First-principles data

Q: What does DFT-PBE give for HgMn₂O₄ (#15)?
A: The electron effective mass is 0.45 m_0.